First-principles data

1. Bi3Te2Se2 (110) (C2/m), slab thickness = 8.3 Å: DFT-PBEsol average DOS within approximately ±0.2 eV of the Fermi level 0.253 states/eV per atom
2. Pd4PtNb (100) (Cmmm), slab thickness = 7.8 Å: rev-vdW-DF2 average DOS within approximately ±0.2 eV of the Fermi level 0.720 states/eV per atom
3. NbTa4 (001) (I4/m), slab thickness = 6.6 Å: r²SCAN+SOC average DOS within approximately ±0.2 eV of the Fermi level 1.280 states/eV per atom
4. PtLaGe3 (100) (I4mm), slab thickness = 6.7 Å: hybrid DFT (HSE06) average DOS within approximately ±0.2 eV of the Fermi level 0.400 states/eV per atom
5. SnZr2 (101) (I4/mcm), slab thickness = 6.6 Å: DFT (r2SCAN) average DOS within approximately ±0.2 eV of the Fermi level 1.080 states/eV per atom
6. MnFeCoPd (P4mm): DFT (r2SCAN) (remark: doubtful: it relaxed to a cell whose proportions differ from the given one's by over 8%) average DOS within approximately ±0.2 eV of the Fermi level 0.618 states/eV per atom, mean carrier speed at the Fermi energy 3.349 10⁵ m/s, spin polarisation near the Fermi level -57.72 %, modulus of rigidity (Hill average) 73.38 GPa, Hill-averaged Young's modulus 189.4 GPa, c11 217.7 GPa
7. Hf2TiC2 (C2/m), (001) surface, 5.9 Å film: r²SCAN+rVV10 average DOS within approximately ±0.2 eV of the Fermi level 0.458 states/eV per atom
8. Ru2SrGe2 (101) (I4/mmm), slab thickness = 11.9 Å: OFR2 average DOS within approximately ±0.2 eV of the Fermi level 0.557 states/eV per atom
9. Y4AsTe3 (I4/mmm): N12 average DOS within approximately ±0.2 eV of the Fermi level 0.444 states/eV per atom
10. Sc3SbSe2 (010) (C2/c), slab thickness = 17.6 Å: DFT-PBEsol average DOS within approximately ±0.2 eV of the Fermi level 0.576 states/eV per atom
11. SnNb8 (110) (I4/mmm), slab thickness = 13.9 Å: WC average DOS within approximately ±0.2 eV of the Fermi level 1.224 states/eV per atom
12. Nb4Ta3 (I4/mmm): DFT-PBEsol average DOS within approximately ±0.2 eV of the Fermi level 1.417 states/eV per atom, modulus of rigidity (Hill average) 50.05 GPa, Hill-averaged Young's modulus 138.2 GPa, c11 277.7 GPa, c12 152.2 GPa, c13 150.2 GPa